DFT results

Within PBEsol, an interstitial He atom in θ-alumina (in the lowest form on its migration path) (remark: not checked against measurements) is found to have a relaxation volume ΔV_rel of the 0 charge state of 4.7 Å^3. Dissolved Ge in TiSi2 in Cmcm (rich limits set by the pure elements or spontaneous vacancies, ignoring other compounds) was studied in RPBE on r2SCAN geometries (remark: not checked against measurements), where its Ti-rich equilibrium activation enthalpy of interstitial diffusion, with its most stable site as the zero of energy equals 6.14 eV and its Si-rich equilibrium activation enthalpy of interstitial diffusion, with its most stable site as the zero of energy equals 5.45 eV. Within r²SCAN, N on O's site next to Zr on Si's site in alpha-quartz SiO2 in P3221 (charge +1) is found to have an atoms-in-molecules (AIM) charge of one oxygen atom 3.3 Å from the defect's center of -1.62 e, a mean QTAIM charge q(O) of 2 atoms 3.4 Å from the centre of the defect of -1.61 e, an atoms-in-molecules (AIM) charge of one oxygen atom 3.5 Å from the defect's center of -1.61 e, an atoms-in-molecules (AIM) charge of one silicon atom 3.6 Å from the defect's center of 3.22 e, an atoms-in-molecules (AIM) charge of one oxygen atom 3.7 Å from the defect's center of -1.61 e and an atoms-in-molecules (AIM) charge of one oxygen atom 3.8 Å from the defect's center of -1.61 e. a lone Mo adatom at a square-microfaceted A step on Os(0001) was studied in transition-state theory on r2SCAN+rVV10 (remark: this method missed its lab check on barriers), where its interlayer mass-transport rate per path, hopping mechanism, downward, at 25 °C equals 1.3e-05 s⁻¹, its interlayer mass-transport rate per path, hopping mechanism, downward, at 100 °C equals 0.044 s⁻¹, its interlayer mass-transport rate per path, hopping mechanism, downward, at 250 °C equals 480 s⁻¹ and its interlayer mass-transport rate per path, hopping mechanism, downward, at 400 °C equals 84000 s⁻¹.